| Compound | System | Functional | Remark | ⁷¹Ga quadrupolar coupling constant C_Q [MHz] |
|---|---|---|---|---|
| amorphous oxide of Ga and Zn in the atomic ratio 2:1 | Ga atom (bonded to 5 O; 4.00 Å from the defect) at interstitial H (charge -1; as a hydroxyl; nearest metals Ga at 2.4 Å, Zn at 2.7 Å, Ga at 2.7 Å, Ga at 3.0 Å and Zn at 3.1 Å) | HSE06 on r²SCAN geometries | such values missed their lab check; a learned potential made the glass; metals trap two of the electrons | 29.8 |
| amorphous oxide of Ga and Zn in the atomic ratio 5:1 | Ga atom (bonded to 4 O at 1.83 to 1.91 Å), pristine, quenched model 6 | r²SCAN with semicore states | such values missed their lab check; a learned potential made the glass | -20.1 |